Calculated properties

When Fe5Rh4Cu in P4/m is calculated with DFT-PBEsol, the magnetic moment per atom is 1.95 μ_B/atom.

We ran optB88-vdW on Pt2S3Se in P3m1 and found that its calculated min. direct gap is 0.862 eV.

When rhombohedral Bi2Se3 (+2% biaxial strain in the (0001) plane, other dimensions held) is calculated with r2SCAN+rVV10, the calculated band-gap energy is 0.38 eV. Experimentally, unstrained Bi2Se3 (R-3m) has a band gap of 0.3 eV (298 K).

We ran rev-vdW-DF2 on SnSb2S2Te2 in R3m (+1.2% biaxial strain in the (0001) plane) and found that its out-of-plane strain ε⊥ for the (0001) orientation is -1.322 %.

When TaVS5 in I4mm is calculated with PET-OMAD-S (machine-learned potential), the atomic volume is 30.8 Å^3/atom.

When AlB2-type LuB2 (-1% biaxial strain in the (0001) plane) is calculated with PET-MAD-S 1.6 (machine-learned potential), the total energy per atom referenced to zero strain is 2.384 meV atom⁻¹ and the average in-plane normal stress (+ tensile, − compressive) is -3.533 GPa.

When zinc-blende CdS in F-43m is calculated with PBEsol0, the calculated band-gap energy is 2.68 eV. When CdS (F-43m) is measured, the band gap is 2.4 eV (zincblende, 300 K, direct).

We ran DFT-PBEsol on HfNb2TiSi8 in Amm2 and found that its calculated density is 5.938 g/cm³, its mean NN distance is 2.513 Å, its lattice constant a is 7.195 Å, its length of lattice vector b is 3.569 Å, its length of lattice vector c is 13.87 Å and its average nearest-neighbor distance at the 10-coordinate Nb site is 2.705 Å.

We ran DFT-PBEsol on BaCaO2 in P-6m2 and found that its atomic volume is 16.9 Å^3/atom.

When Hf2NbCN2 in I4mm is calculated with MACE-MPA-0 (machine-learned potential) (remark: without LO-TO splitting), the top zone-centre optical mode is 537 cm-1.

We ran DFT-PBEsol on MoSiC2 in P3m1 (+3% biaxial strain in the (10-10) plane) (remark: doubtful: the average over energy may be far from the value at the Fermi level itself, and can even change the other way) and found that its DOS within ~0.2 eV of EF is 0.309 states/eV per atom.

When Zn4CdSeTe4 in P4mm is calculated with DFT-PBE, the E_f is 0.00 eV atom⁻¹.

We ran DFT-PBEsol on Fe4C in Pm-3m and found that its DOS within ~0.2 eV of EF is 1.196 states/eV per atom, its electron spin polarization in an energy window around EF is -38.55 % and its largest local spin magnetic moment μ_spin is 2.837 μ_B.

When InSbSeTe2 in R3m is calculated with r2SCAN+rVV10, the calculated min. direct gap is 0.288 eV.

We ran r2SCAN+D3(BJ) on LaAlO3 in Cmcm (remark: doubtful: it includes the strain energy of another functional's geometry) and found that its E_f is -3.66 eV atom⁻¹. When La2Al2O6 (R-3c) is measured, the formation enthalpy is -3588 kJ/mol (298 K).

When RuCoNiAl in F-43m is calculated with DFT-PBE, the lattice constant a is 5.819 Å, the calculated density is 8.283 g/cm³ and the mean NN distance is 2.520 Å.

When W3MoSe4Te4 in P3m1 (-2% biaxial strain in the (0001) plane) is calculated with rev-vdW-DF2, the out-of-plane strain ε⊥ for the (0001) orientation is 0.986 %.

When PbZrO3 in P4mm is calculated with DFT-PBEsol (remark: without LO-TO splitting), the top zone-centre optical mode is 544 cm-1.

When WMoO6 in Cmm2 (started as Cmm2 (form 1)) is calculated with PET-OMAD-S (machine-learned potential), the atomic volume is 14.0 Å^3/atom.

We ran DFT-PBEsol on Pt4GeSi3 in Pm and found that its atomic volume is 15.2 Å^3/atom.

We ran SevenNet-0 (machine-learned potential) on Sr2MgWO6 in I4/m (-2.4% biaxial strain in the (001) plane) and found that its total energy per atom referenced to zero strain is 9.480 meV atom⁻¹ and its average in-plane normal stress (+ tensile, − compressive) is -5.047 GPa.

We ran DFT-PBEsol on layered LiCoO2 in R-3m (remark: doubtful) and found that its static dielectric constant κ is 16.2.

When Pt2MnSe3 in P-3m1 is calculated with DFT-r2SCAN, the calculated band-gap energy is 0.00 eV.

We ran DFT-PBE on ScLuF6 in P2/m (remark: doubtful: it includes the strain energy of another functional's geometry) and found that its E_f is -3.86 eV atom⁻¹.